DFT results

cubic YCo3C (Pm-3m) by DFT (r2SCAN) → formation energy -0.03 eV/atom